Computed values

Crystal; Case; Theory; Remark; Result
gaseous TiCl3(NCO); name: trichloro(isocyanato)titanium; G0W0@ωB97X-D3(BJ)//ωB97X-D3(BJ); not checked against measurements; binding energy of occupied level 13 (counted from the highest, with levels of like energy grouped) 34.7 eV
gaseous CoF3; name: cobalt trifluoride; G0W0@ωB97X-D3(BJ)//ωB97X-D3(BJ); not checked against measurements; "binding energy of occupied level 13 (counted from the highest, with levels of like energy grouped) 18.9 eV; binding energy of occupied level 14 (counted from the highest, with levels of like energy grouped) 19.6 eV; binding energy of occupied level 15 (counted from the highest, with levels of like energy grouped) 36.2 eV; binding energy of occupied level 16 (counted from the highest, with levels of like energy grouped) 37.1 eV"
gaseous NbF5(PH3); name: pentafluoro(phosphine)niobium; G0W0@ωB97X-D3(BJ)//ωB97X-D3(BJ); not checked against measurements; binding energy of occupied level 13 (counted from the highest, with levels of like energy grouped) 36.4 eV
gaseous Sc(OAc)3; name: tris(acetato)scandium; G0W0@ωB97X-D3(BJ)//ωB97X-D3(BJ); not checked against measurements; "binding energy of occupied level 13 (counted from the highest, with levels of like energy grouped) 30.4 eV; binding energy of occupied level 14 (counted from the highest, with levels of like energy grouped) 33.3 eV; binding energy of occupied level 15 (counted from the highest, with levels of like energy grouped) 39.6 eV"
gaseous Rh(C5Me5)(C2H4); name: (ethylene)(pentamethylcyclopentadienyl)rhodium; G0W0@ωB97X-D3(BJ)//ωB97X-D3(BJ); not checked against measurements; "binding energy of occupied level 13 (counted from the highest, with levels of like energy grouped) 13.8 eV; binding energy of occupied level 14 (counted from the highest, with levels of like energy grouped) 14.0 eV; binding energy of occupied level 15 (counted from the highest, with levels of like energy grouped) 14.5 eV; binding energy of occupied level 16 (counted from the highest, with levels of like energy grouped) 14.7 eV; binding energy of occupied level 17 (counted from the highest, with levels of like energy grouped) 15.0 eV; binding energy of occupied level 18 (counted from the highest, with levels of like energy grouped) 15.5 eV"
gaseous RhF(NH2); name: amidofluororhodium; G0W0@ωB97X-D3(BJ)//ωB97X-D3(BJ); "not checked against measurements; a ground state's spin is unsure"; "binding energy of occupied level 13 (counted from the highest, with levels of like energy grouped) 16.1 eV; binding energy of occupied level 14 (counted from the highest, with levels of like energy grouped) 16.9 eV; binding energy of occupied level 15 (counted from the highest, with levels of like energy grouped) 17.2 eV; binding energy of occupied level 16 (counted from the highest, with levels of like energy grouped) 26.3 eV; binding energy of occupied level 17 (counted from the highest, with levels of like energy grouped) 27.0 eV; binding energy of occupied level 18 (counted from the highest, with levels of like energy grouped) 34.2 eV"
gaseous ZrF(NMe2); name: (dimethylamido)fluorozirconium; G0W0@ωB97X-D3(BJ)//ωB97X-D3(BJ); "not checked against measurements; a ground state's spin is unsure"; "binding energy of occupied level 13 (counted from the highest, with levels of like energy grouped) 23.3 eV; binding energy of occupied level 14 (counted from the highest, with levels of like energy grouped) 27.4 eV; binding energy of occupied level 15 (counted from the highest, with levels of like energy grouped) 33.5 eV; binding energy of occupied level 16 (counted from the highest, with levels of like energy grouped) 35.8 eV; binding energy of occupied level 17 (counted from the highest, with levels of like energy grouped) 36.8 eV; binding energy of occupied level 18 (counted from the highest, with levels of like energy grouped) 37.1 eV"
gaseous TaCl4(NHtBu); name: (tert-butylamido)tetrachlorotantalum; G0W0@ωB97X-D3(BJ)//ωB97X-D3(BJ); not checked against measurements; "binding energy of occupied level 13 (counted from the highest, with levels of like energy grouped) 14.0 eV; binding energy of occupied level 14 (counted from the highest, with levels of like energy grouped) 14.3 eV; binding energy of occupied level 15 (counted from the highest, with levels of like energy grouped) 14.5 eV; binding energy of occupied level 16 (counted from the highest, with levels of like energy grouped) 15.2 eV; binding energy of occupied level 17 (counted from the highest, with levels of like energy grouped) 16.0 eV; binding energy of occupied level 18 (counted from the highest, with levels of like energy grouped) 16.3 eV"
gaseous Ir(hfac); name: (hexafluoroacetylacetonato)iridium; G0W0@ωB97X-D3(BJ)//ωB97X-D3(BJ); not checked against measurements; "binding energy of occupied level 13 (counted from the highest, with levels of like energy grouped) 17.0 eV; binding energy of occupied level 14 (counted from the highest, with levels of like energy grouped) 17.1 eV; binding energy of occupied level 15 (counted from the highest, with levels of like energy grouped) 18.1 eV; binding energy of occupied level 16 (counted from the highest, with levels of like energy grouped) 18.9 eV; binding energy of occupied level 17 (counted from the highest, with levels of like energy grouped) 19.3 eV; binding energy of occupied level 18 (counted from the highest, with levels of like energy grouped) 20.6 eV"
gaseous Ag(dmae); name: (2-dimethylaminoethoxo)silver; G0W0@ωB97X-D3(BJ)//ωB97X-D3(BJ); not checked against measurements; "binding energy of occupied level 13 (counted from the highest, with levels of like energy grouped) 16.6 eV; binding energy of occupied level 14 (counted from the highest, with levels of like energy grouped) 18.7 eV; binding energy of occupied level 15 (counted from the highest, with levels of like energy grouped) 20.7 eV; binding energy of occupied level 16 (counted from the highest, with levels of like energy grouped) 23.3 eV; binding energy of occupied level 17 (counted from the highest, with levels of like energy grouped) 27.7 eV; binding energy of occupied level 18 (counted from the highest, with levels of like energy grouped) 29.0 eV"
gaseous Mo(OH)4; name: tetrahydroxomolybdenum; G0W0@ωB97X-D3(BJ)//ωB97X-D3(BJ); not checked against measurements; "binding energy of occupied level 13 (counted from the highest, with levels of like energy grouped) 30.1 eV; binding energy of occupied level 14 (counted from the highest, with levels of like energy grouped) 30.5 eV"
gaseous InMe(vinyl); name: methyl(vinyl)indium; G0W0@ωB97X-D3(BJ)//ωB97X-D3(BJ); not checked against measurements; "binding energy of occupied level 13 (counted from the highest, with levels of like energy grouped) 23.7 eV; binding energy of occupied level 14 (counted from the highest, with levels of like energy grouped) 24.1 eV; binding energy of occupied level 15 (counted from the highest, with levels of like energy grouped) 24.2 eV"
gaseous Rh(allyl)(CO)2; name: (allyl)dicarbonylrhodium; G0W0@ωB97X-D3(BJ)//ωB97X-D3(BJ); not checked against measurements; "binding energy of occupied level 13 (counted from the highest, with levels of like energy grouped) 18.9 eV; binding energy of occupied level 14 (counted from the highest, with levels of like energy grouped) 22.0 eV; binding energy of occupied level 15 (counted from the highest, with levels of like energy grouped) 25.6 eV; binding energy of occupied level 16 (counted from the highest, with levels of like energy grouped) 34.6 eV"
gaseous [NbCl5]2; name: niobium pentachloride dimer; G0W0@ωB97X-D3(BJ)//ωB97X-D3(BJ); not checked against measurements; "binding energy of occupied level 13 (counted from the highest, with levels of like energy grouped) 14.9 eV; binding energy of occupied level 14 (counted from the highest, with levels of like energy grouped) 15.0 eV; binding energy of occupied level 15 (counted from the highest, with levels of like energy grouped) 24.8 eV; binding energy of occupied level 16 (counted from the highest, with levels of like energy grouped) 25.4 eV; binding energy of occupied level 17 (counted from the highest, with levels of like energy grouped) 26.0 eV"
gaseous TaCl3(OH); name: trichloro(hydroxo)tantalum; G0W0@ωB97X-D3(BJ)//ωB97X-D3(BJ); not checked against measurements; "binding energy of occupied level 13 (counted from the highest, with levels of like energy grouped) 14.0 eV; binding energy of occupied level 14 (counted from the highest, with levels of like energy grouped) 18.4 eV; binding energy of occupied level 15 (counted from the highest, with levels of like energy grouped) 24.8 eV; binding energy of occupied level 16 (counted from the highest, with levels of like energy grouped) 31.5 eV"
gaseous Sn(tBu)(NMe2)2; name: (tert-butyl)bis(dimethylamido)tin; G0W0@ωB97X-D3(BJ)//ωB97X-D3(BJ); not checked against measurements; "binding energy of occupied level 13 (counted from the highest, with levels of like energy grouped) 13.6 eV; binding energy of occupied level 14 (counted from the highest, with levels of like energy grouped) 14.7 eV; binding energy of occupied level 15 (counted from the highest, with levels of like energy grouped) 14.9 eV; binding energy of occupied level 16 (counted from the highest, with levels of like energy grouped) 15.0 eV; binding energy of occupied level 17 (counted from the highest, with levels of like energy grouped) 15.3 eV; binding energy of occupied level 18 (counted from the highest, with levels of like energy grouped) 15.5 eV"